Simulation summary

PBEsol run on InSbTe2 (I4/mcm), on the lattice of InGaTe2 (remark: doubtful) finished: D(E) averaged from about 0.2 eV below to about 0.2 eV above E_F = 0.468 states/eV per atom
LDA run on SiGeN2F2 (Cmmm, #65) (remark: doubtful: it includes the strain energy of another functional's geometry) finished: ΔH_f = -1.4 eV atom⁻¹
rev-vdW-DF2 run on ordered Mo0.25W0.75Te2 (Imm2, #44) (remark: doubtful) finished: electron effective mass = 0.45 mₑ
PBEsol run on LaPd2Ga3 (P6/mmm, #191) finished: frequency of the lowest Γ-point optical mode (negative values denote imaginary frequencies) = 66.80 cm⁻¹